DFT results

The band of the Si-O stretch of OH bonded to Si (mixed with the bend of OH bonded to Si; motion of the slab's own bonds; the lower in wavenumber of 2 such; 2 modes per cell) at the reacting site before the step B-O-H* + HfCl4 → B-O-HfCl3* + HCl (earlier: BCl3 binds at O-H and loses Cl as HCl, then H2O replaces the grafted group's Cl with OH, releasing HCl (twice)) on α-cristobalite SiO2(101) with a single-silanol density of 4.9 nm⁻² (slab model with a cell area of 1.6 nm²) was studied in PBEsol (remark: not checked against measurements), where its IR band intensity per simulation cell (electric field along the surface normal) equals 110 km/mol.